First-principles data

According to DSH, tetragonal MgAg2SnS4 in P-42m ((001) in-plane biaxial strain of -3%, no out-of-plane cell relaxation) has a calculated smallest direct gap of 2.298 eV.

According to PET-OMAD-S+D3(BJ) (machine-learned potential), rhombohedral zinc indium sulfide (+0.5% (0001) biaxial strain) has a lowest optical phonon at the zone centre (negative if imaginary) of 31.94 cm⁻¹.

At the PBEsol level, RbIn4I5 in I4/m shows a lowest optical phonon at the zone centre (negative if imaginary) of 18.66 cm⁻¹, a mean electronic relative permittivity of 6.822 and a long-wavelength refractive index (mean over directions) of 2.612.

At the HSE06 level, La2Rh in P-3m1 (remark: without LO-TO splitting) shows a top optical phonon of 133 cm-1.